## triclinic C12H22B12Cl12N4 (P-1, No. 2)
r2SCAN+rVV10 results
hole eff. mass (23° from [11−1]): 4.7 m0
hole eff. mass (8° from [011]): 7.4 m0
hole eff. mass (19° from [101]): 10 m0

## LiInS2 (Pna21)
r2SCAN results
hole effective mass along [001]: 1.4 m0
m*h,a: 1.5 m0
hole effective mass along the b axis: 2.0 m0